Simulation summary

When Pd2Te2I3Br in Pm is calculated with r2SCAN+D3(BJ) (remark: doubtful: the cell and its end members may not have kept one structure), the mixing enthalpy with respect to P21/m PdTeI2 and P21/m PdTeBr2 is 5.086 meV/atom.